ordered Na<sub>0.5</sub>Li<sub>0.5</sub>Sc<sub>2</sub>AuO<sub>4</sub> in P-1, #2 | PBE | average distance from Li to its 2 nearest neighbors: 1.951 Å